First-principles data

According to r2SCAN, SrCaLaBiO6 (space group Pc) has a F_vib(50 K) of 53 meV/atom, a F_vib(100 K) of 51 meV/atom, a F_vib(200 K) of 38 meV/atom, a F_vib(298 K) of 18 meV/atom, a F_vib(600 K) of -85 meV/atom and a F_vib(1000 K) of -277 meV/atom.